Compound  Case  Method  Remark  Result
Al–F bond cleavage in Al(CH₃CH(CH₂)CH₃)F* to give Al(CH₃CH(CH₂)CH₃)* and F* on Al-terminated NiAl(100)  -  harmonic transition-state theory on optB88-vdW//rev-vdW-DF2  the same calculation in rev-vdW-DF2 missed its lab check on barriers  log10 of the forward rate constant in s⁻¹ (200 °C) 9.0; log10 of the forward rate constant in s⁻¹ (300 °C) 9.6; log10 of the forward rate constant in s⁻¹ (400 °C) 10.1; log10 of the backward rate constant in s⁻¹ (300 °C, per site at unit coverages) 5.9
bond cleavage in CH₃OH* yielding CH₃O* and H* on the (211) facet of Rh after preadsorption of 1.7 C5H4Et per nm²  1.78 nm² cell  harmonic transition-state theory on rev-vdW-DF2  this method missed its lab check on clean surfaces' barriers  log10 of the forward rate constant in s⁻¹ (200 °C) 8.8; log10 of the forward rate constant in s⁻¹ (300 °C) 9.5; log10 of the forward rate constant in s⁻¹ (400 °C) 10.0; log10 of the backward rate constant in s⁻¹ (300 °C, per site at unit coverages) 4.8
dissociation of adsorbed O₃ into O₂* and O* on Ir(111) bearing 1.9 hexafluoroacetylacetonate per nm²  1.61 nm² cell, hfac: hexafluoroacetylacetonate  harmonic transition-state theory on r2SCAN+rVV10//rev-vdW-DF2  the same calculation in rev-vdW-DF2 missed its lab check on clean surfaces' barriers; the layer rearranges into a higher form than its reference, and a lower one may exist; an adsorbed state may be short-lived; it may split as it lands; no saddle, as the path falls straight to the products  log10 of the forward rate constant in s⁻¹ (200 °C) 10.9; log10 of the forward rate constant in s⁻¹ (300 °C) 11.1; log10 of the forward rate constant in s⁻¹ (400 °C) 11.2
reaction Ti(CH3)Cl3* + H* → Ti(CH3)Cl2* + HCl* on Al-terminated γ-TiAl(110) precovered with 8.8 H per nm²  1.37 nm² cell  harmonic transition-state theory on optB88-vdW//rev-vdW-DF2  the same calculation in rev-vdW-DF2 missed its lab check on clean surfaces' barriers; only an estimate, as no saddle converged; may be too fast, as any rise to the separated fragments isn't counted  log10 of the forward rate constant in s⁻¹ (200 °C, per site at unit coverages) -8.8; log10 of the forward rate constant in s⁻¹ (300 °C, per site at unit coverages) -4.7; log10 of the forward rate constant in s⁻¹ (400 °C, per site at unit coverages) -1.8
reaction CuCl* → Cu* + Cl* on Al/Cu-terminated θ-CuAl2(101)  -  harmonic transition-state theory on RPBE//rev-vdW-DF2  it probably has a faster way to split  log10 of the forward rate constant in s⁻¹ (200 °C) 11.7; log10 of the forward rate constant in s⁻¹ (300 °C) 11.8; log10 of the forward rate constant in s⁻¹ (400 °C) 11.9; log10 of the backward rate constant in s⁻¹ (300 °C, per site at unit coverages) 10.2; log10 of the reaction probability per collision from the gas (300 °C) 0.0
the reaction Ni(CH2CHCH2)2* → Ni(CH2CHCH2)(CH2CCH2)* + H* on Ni-terminated δ-Ni2Si(100) (axes b < a < c) precovered with 13.4 Si per nm²  1.05 nm² cell  harmonic transition-state theory on rev-vdW-DF2  this method missed its lab check on clean surfaces' barriers; the surface itself rearranges; the barrier may be far too high, as the path may not begin at the reactant's lowest pose; DFT didn't follow the whole path; may be too fast, as any rise to the separated fragments isn't counted  log10 of the forward rate constant in s⁻¹ (200 °C) -3.2; log10 of the forward rate constant in s⁻¹ (300 °C) -0.5; log10 of the forward rate constant in s⁻¹ (400 °C) 1.4
CHCHCHCHCCH(ads) → CHCCHCHCHC(ads) + H(ads) on TiN(100) with mixed N/Ti termination  -  harmonic transition-state theory on r2SCAN+rVV10//rev-vdW-DF2  the same calculation in rev-vdW-DF2 missed its lab check on barriers  log10 of the forward rate constant in s⁻¹ (200 °C) 0.7; log10 of the forward rate constant in s⁻¹ (300 °C) 2.8; log10 of the forward rate constant in s⁻¹ (400 °C) 4.3; log10 of the backward rate constant in s⁻¹ (300 °C, per site at unit coverages) 9.5
dissociation of adsorbed Al(N(CH₃)₂)3Cl into adsorbed Al(N(CH₃)₂)2Cl and adsorbed N(CH₃)₂ on Al-terminated D0₂₃-ZrAl₃(110)  -  harmonic transition-state theory on RPBE//rev-vdW-DF2  -  log10 of the forward rate constant in s⁻¹ (200 °C) 9.7; log10 of the forward rate constant in s⁻¹ (300 °C) 10.2; log10 of the forward rate constant in s⁻¹ (400 °C) 10.6; log10 of the backward rate constant in s⁻¹ (300 °C, per site at unit coverages) -3.1